First-principles data

At the TASK on r2SCAN geometries level, Al-doped GaSb (F-43m, 5.5×10²⁰ cm⁻³, 3.12% of Ga sites substituted) (periodic doping, neutral charge state, lattice vectors held at pristine r2SCAN+rVV10 values, SOC off) (remark: not checked against measurements) shows a number of free charge carriers in the host bands per impurity atom of 0.00. At the r2SCAN level, lead-doped 4H-SiC (P6_3mc) with [Pb_Si] = 7.6×10²⁰ cm⁻³ (1.56% of that sublattice) (periodic supercell, dopant charge state q = 0, h site next to 4 C, undoped r2SCAN cell parameters, site point group 3m, SOC not included) (remark: not checked against measurements; another form is close in energy, and other methods may prefer it) shows a number of free charge carriers in the host bands per impurity atom of 0.00. At the r2SCAN level, InGaZnO₄:Sn (R3m, 25% substitution on the Zn site, [Sn] = 3.1×10²¹ cm⁻³) (crystalline, separate Ga and Zn layers, periodic dopants (q = 0, site sym. m), undoped r2SCAN cell, w/o SOC) (remark: not checked against measurements; the host is distorted throughout the cell; another form is close in energy, and other methods may prefer it; one dopant per cell can't show mixed charge states) shows a number of free charge carriers in the host bands per impurity atom of 0.00. According to r2SCAN, AlN (hexagonal, P63mc) with 2.78% S occupancy on the N site (1.3×10²¹ cm⁻³) (periodic array of neutral dopants, undoped r2SCAN lattice, site symmetry m, no SOC) (remark: not checked against measurements; one dopant per cell can't show mixed charge states) has a number of free charge carriers in the host bands per impurity atom of 0.00. At the LAK on r2SCAN geometries level, heavily titanium-doped germanium (Fd-3m, 3.12% of sites substituted, 1.4×10²¹ cm⁻³) (periodic dopants in charge state q = 0, undoped lattice parameters from r2SCAN, w/o SOC, CB edge taken as Ec(L)) (remark: not checked against measurements) shows a number of free charge carriers in the host bands per impurity atom of 0.00. At the r2SCAN level, Hf-doped cubic SrTiO₃ (Pm-3m) with 6.25% of the Ti sites substituted (1.0×10²¹ cm⁻³) (periodic dopants in charge state q = 0, undoped lattice parameters from r2SCAN, w/o SOC) (remark: not checked against measurements; forms that distort the whole host were lower) shows a number of free charge carriers in the host bands per impurity atom of 0.00. According to TASK on r2SCAN+rVV10 geometries, HfS₂(P-3m1):As_S 2.08%, 6.2×10²⁰ cm⁻³ (bulk layered material, ordered neutral dopants, lattice constants fixed at pristine r2SCAN+rVV10 values, SOC neglected) (remark: not checked against measurements; one dopant per cell can't show mixed charge states) has a number of free charge carriers in the host bands per impurity atom of 0.00. According to TASK on r2SCAN geometries, Pb-doped GaAs (F-43m, 6.9×10²⁰ cm⁻³, 3.12% of Ga sites substituted) (periodic dopants in charge state q = 0, undoped lattice parameters from r2SCAN, w/o SOC) (remark: not checked against measurements; one dopant per cell can't show mixed charge states) has a number of free charge carriers in the host bands per impurity atom of 0.00.